Simulation summary

## 21R-silicon carbide
r²SCAN results
calculated direct gap E_g,dir: 3.372 eV
experimental value: SiC (3C, F-43m): smallest direct gap = 6.0 eV (298 K)

## Bi2CdS4 (space group I-42d)
HSE06 results
calculated direct gap E_g,dir: 1.893 eV

## MoSTe (space group Cm), +4.5% uniaxial strain along [001], other dimensions held
PBE0@PBE results
calculated direct gap E_g,dir: 1.976 eV

## Mg2ZnO3 (space group P-3m1, No. 164), +1.5% (0001) biaxial strain, out-of-plane dimension fixed
HSE06@PBE results
calculated direct gap E_g,dir: 4.875 eV

## InAlO3 (space group Cm, No. 8)
HSE06@PBE results
calculated direct gap E_g,dir: 3.794 eV

## GeHf2N4 (space group Pm, No. 6)
HSE06@PBE results
calculated direct gap E_g,dir: 2.469 eV

## GeSi7 (space group P-43m), -2.4% biaxial strain in the (001) plane
HSE06 results
calculated direct gap E_g,dir: 0.919 eV

## Cs2Ge2Cl5Br (space group Cmmm)
HSE06@PBE results
calculated direct gap E_g,dir: 1.116 eV

## HZO (space group Cmmm, No. 65), (001) plane strained biaxially by +1%
HSE06 results
calculated direct gap E_g,dir: 5.136 eV

## c-hafnia
PW91 results
calculated direct gap E_g,dir: 3.825 eV
experimental value: HfO2 (phase not stated): smallest direct gap = 5.9 eV

## InAlN2 (space group P3m1, No. 156)
r²SCAN results
calculated direct gap E_g,dir: 1.379 eV
experimental value: Al0.5In0.5N (alloy, wurtzite, P63mc): optical gap = 2.56 eV (film, sputtered on sapphire, degenerate n-type 10^20-10^21 cm-3, Burstein-Moss shifted)

## Ba2CaTeO6 (space group Fm-3m, No. 225), external pressure of 3 GPa
GGA-PBEsol results
calculated direct gap E_g,dir: 3.467 eV